Simulation summary

Q: What does HSE12 give for the (110) surface of Ru2PtNiAl4 (P4/mmm) (6.4 Å film)?
A: The calculated band gap is 0.00 eV.

Q: What does LDA give for monoclinic ordered W1.5Mo0.5C (P2/m, #10)?
A: The density of states within about 0.4 eV of the Fermi level is 0.517 states/eV per atom.

Q: What does BLYP give for a neutral La vacancy in orthorhombic LaPd4Al (Cmmm, #65) (36-atom cell)?
A: The density of states within about 0.4 eV of the Fermi level is 0.352 states/eV per atom.

Task: estimate the mBEEF result for Ge incorporated on the O sublattice (site 4 of 5) in monoclinic InVO4 (C2/m, #12) (1 in 16).
Answer: net spin moment of the cell 2 μB

Task: estimate the HSE06 result for Pd13Au3 (Amm2).
Answer: density of states within about 0.4 eV of the Fermi level 1.044 states/eV per atom

Task: estimate the mBEEF result for Ag incorporated on the Pd sublattice (4-fold site) in tetragonal LaPd2Al2 (P4/nmm, #129) (1 in 16) (remark: doubtful: it includes the strain energy of another functional's geometry).
Answer: substitution energy 1.35 eV

Task: estimate the r²SCAN result for tetragonal Na4InBr5 (I4/m, #87).
Answer: volume 28.7 Å³ per atom

Task: estimate the PBEsol result for neutral antisite Pd on the Se sublattice in orthorhombic K2Pd3Se4 (Fddd, #70) (36-atom cell, from the pure elements).
Answer: formation energy 2.16 eV

Task: estimate the r2SCANh result for CuAsF5 (C2/c) (remark: not the ground state).
Answer: calculated gap between filled and empty levels 3.329 eV and largest spin moment on one atom 0.825 μB

Task: estimate the SCAN+rVV10 result for an orthorhombic Sr2MgSb2(100) slab (Cmc2_1, #36) (9.5 Å film).
Answer: electron affinity 2.97 eV

Task: estimate the r²SCAN result for orthorhombic InAl3AsP3 (Pmm2, #25).
Answer: volume 22.3 Å³ per atom

Q: What does HSE06 give for a neutral S vacancy (site 1 of 2) in monoclinic La8P4S3 (C2/m, #12) (30-atom cell)?
A: The density of states within about 0.4 eV of the Fermi level is 0.481 states/eV per atom.

Q: What does r²SCAN give for Fe5CoPt2 (I4/mmm)?
A: The density of states within about 0.4 eV of the Fermi level is 0.790 states/eV per atom, the spin polarisation near the Fermi level is -67.23 % and the largest spin moment on one atom is 2.980 μB.

Task: estimate the MACE-MPA-0 (machine-learned potential) result for Bi incorporated on the Sb sublattice in trigonal Sn2Sb2Te5 (P-3m1, #164) (1 in 8) (remark: doubtful: it includes the strain energy of another functional's geometry).
Answer: substitution energy -0.29 eV

Task: estimate the PBEsol result for a trigonal InB3N4(11-20) slab (P3m1, #156) (4.1 Å film).
Answer: ionization potential 5.00 eV

Task: estimate the r2SCAN+SOC result for Na substituting for Mg in AlB2-type MgB2 (P6/mmm) (1 in 8).
Answer: substitution energy 1.61 eV